First-principles data

ωB97M-V//ωB97X-D3(BJ) run on gaseous MoO2Br⁻, triplet, anion of: bromodioxomolybdenum (remark: the singlet is spin-contaminated, so the true gap may differ much; a ground state's spin is unsure) finished: electronic energy of the singlet relative to the triplet = 0.09 eV
B2GP-PLYP-D3(BJ)//ωB97X-D3(BJ) run on gaseous Mo(NH2)3⁺, triplet, cation of: triamidomolybdenum (remark: the singlet is spin-contaminated, so the true gap is probably about twice this) finished: electronic energy of the singlet relative to the triplet = 0.32 eV
B2GP-PLYP-D3(BJ)//ωB97X-D3(BJ) run on gaseous NbS⁻, triplet, anion of: niobium monosulfide (remark: the singlet is spin-contaminated, so the true gap is probably about twice this; a ground state's spin is unsure) finished: electronic energy of the singlet relative to the triplet = 0.34 eV
PBE0-D3(BJ)//ωB97X-D3(BJ) run on gaseous Pt(acac)⁻, triplet, anion of: (acetylacetonato)platinum (remark: the singlet is spin-contaminated, so the true gap may differ much) finished: electronic energy of the singlet relative to the triplet = 0.21 eV
ωB97M-V//ωB97X-D3(BJ) run on gaseous ZrI⁻, triplet, anion of: zirconium monoiodide (remark: the singlet is spin-contaminated, so the true gap is probably about twice this) finished: electronic energy of the singlet relative to the triplet = 0.29 eV
ωB97M-V//ωB97X-D3(BJ) run on gaseous Nb(OMe)2⁺, triplet, cation of: dimethoxoniobium (remark: the singlet is spin-contaminated, so the true gap is probably about twice this) finished: electronic energy of the singlet relative to the triplet = 0.34 eV
r2SCAN-D4//ωB97X-D3(BJ) run on gaseous Rh(CNMe)⁺, triplet, cation of: (methyl isocyanide)rhodium (remark: the singlet is spin-contaminated, so the true gap is probably about twice this) finished: electronic energy of the singlet relative to the triplet = 0.32 eV
PBE0-D3(BJ)//ωB97X-D3(BJ) run on gaseous RuMeCl2⁺, triplet, cation of: dichloro(methyl)ruthenium (remark: the singlet is spin-contaminated, so the true gap is probably about twice this; a ground state's spin is unsure) finished: electronic energy of the singlet relative to the triplet = 0.30 eV